a-SiO₂ (4.1 Si-CH₃/nm²), etch step (*O)2Si(CH3)2 + HF(g) + H2O(g) → (*O)SiF(CH3)2 + *OH + H2O(g) (HF breaking the Si-O back bond, with H2O as the proton's relay), Si site, starting coordination 2 O (1.64, 1.65 Å) + 2 C (1.84, 1.85 Å), rupture of the 1.65 Å bond, lateral cell area 1.45 nm²; r2SCAN+rVV10 (remark: may include the release of crowding strain; one patch of a glass that a learned potential made; one site of one small amorphous model); vacuum-referenced energy of the slab's highest occupied state after reaction and desorption of any volatile product -7.33 eV; lowest unoccupied eigenvalue of the reacted slab, referenced to the vacuum level, with no gas-phase products present -1.28 eV; dipole moment change Δμ_z per cell (z pointing out of the surface, after minus before the step, any volatile product removed) -0.14 e Å
Si(111), with one H on each top Si atom, after replacing 2.6 H per nm² by I, 1.15 nm² cell; HSE06//r2SCAN+rVV10 (remark: r2SCAN+rVV10 missed its lab check on level shifts); slab VBM vs. vacuum -5.59 eV; vacuum-aligned CBM energy of the slab -3.88 eV